Simulation summary

Crystal; Space group; Case; Functional; Remark; Result; lab value
PtS; P42/mmc; (101) surface, 9.0 Å film; HSE06; -; electron affinity 4.87 eV; -
Cu3Al; Pmmn; -; EAM (force field); -; volume 12.4 Å³/atom; -
zinc-blende SiGe; F-43m; -; PET-OMat-S (machine-learned potential); -; elastic Debye temperature 439.2 K; -
ScGaAl2P4; P4/mmm; Ga_Sc×, +3% biaxial strain in the (001) plane, 32-atom supercell; vdW-DF-cx; -; density of states within about 0.4 eV of the Fermi level 0.313 states/eV per atom; -
(100) ordered NiGe0.5Si0.5 surface; Pmn21; film 8.4 angstroms in thickness; PBEsol; -; density of states within about 0.2 eV of the Fermi level 0.441 states/eV per atom; -
(110) AuCu2Sn3 surface; C2/m; film 8.2 angstroms in thickness; PBEsol; -; surface energy 0.92 J/m2; -
InSb; Cmc21; Ti substituting for In, under +3.6% of biaxial strain in the (11-20) plane, 12.5% Ti; HSE06; -; "net spin moment of the cell 1 μB; largest spin moment on one atom 0.984 μB"; -
(110) cubic SrF2 surface; -; film 6.0 angstroms in thickness; LDA; -; surface energy 0.74 J/m2; SrF2 (fluorite, Fm-3m): surface energy = 0.42 J/m² (controlled cleavage)
ZnGeN2; P3m1; Fe_Ge, 1-in-9 replacement; r2SCAN+rVV10; doubtful: the moment doesn't fit the electron count, so bands are partly filled on this k-mesh; "net spin moment of the cell 4.26 μB; largest spin moment on one atom 3.351 μB"; -
TiHfCN; R3m; (11-20) surface, 4.7 Å film; PBE; -; surface energy 3.21 J/m2; -
(11-20) PTaC2 surface; R3m; film 12.1 angstroms in thickness; PBE; doubtful: it includes the strain energy of another functional's geometry; surface energy 0.79 J/m2; -
Co4GeSi3; R3; In substituting for Ge, 1 in 4; PET-OMat-S+D3(BJ) (machine-learned potential); -; substitution energy 1.64 eV; -